First-principles data

When the (001) surface of orthorhombic Y3Ni2Zn9 (Immm, orthorhombic) (non-spin-polarized) is calculated with r²SCAN, the workfunction is 3.23 eV.
We ran GGA-PBEsol on the (210) surface of tetragonal Ti2NbSi (P42/n, tetragonal) and found that its workfunction is 4.24 eV.
When the (211) surface of cubic La12Ni6Zn (Im-3, cubic) (non-spin-polarized) is calculated with r²SCAN, the workfunction is 2.68 eV.
When the (021) surface of cementite (triiron carbide) is calculated with r²SCAN, the workfunction is 4.49 eV.
When the (101) surface of Mo2N (I41/amd) is calculated with r²SCAN, the workfunction is 3.87 eV. Experimentally, Mo2N (phase not stated) has a work function of 5.33 eV.
When the (112) surface of SmPt2Si2 (P4/nmm) is calculated with r²SCAN, the workfunction is 4.14 eV.
We ran r²SCAN on the (010) surface of orthorhombic LaNi2GeH (Cmcm, orthorhombic) (non-spin-polarized) and found that its workfunction is 2.21 eV.
When the (111) surface of orthorhombic ScNiSi3 (Cmmm, orthorhombic) (non-spin-polarized) is calculated with r²SCAN, the workfunction is 4.24 eV.
We ran r²SCAN on the (031) surface of orthorhombic Ta3Al2Si4 (Fddd, orthorhombic) and found that its workfunction is 4.32 eV.
We ran r²SCAN+rVV10 on the (0001) surface of hexagonal Er5Ge3N (P63/mcm, hexagonal) and found that its workfunction is 2.82 eV.
We ran r²SCAN on the (01-18) surface of rhombohedral Fe2Co2Ge (R-3m, rhombohedral) and found that its workfunction is 4.40 eV.
We ran r²SCAN on the (021) surface of Pt3Si (Pnma) and found that its workfunction is 5.30 eV.
When the (212) surface of NiAuSn (Pnma) (no spin) is calculated with r²SCAN, the workfunction is 4.67 eV.
When the (10-1) surface of monoclinic Sr3RuO6 (P21/c, monoclinic) is calculated with r²SCAN, the workfunction is 4.77 eV.
We ran r²SCAN on the (301) surface of tetragonal Fe8Ir (I4/mmm, tetragonal) and found that its workfunction is 4.89 eV.
We ran r²SCAN on the (012) surface of HgIn2Te2 (P21/m) and found that its workfunction is 4.50 eV.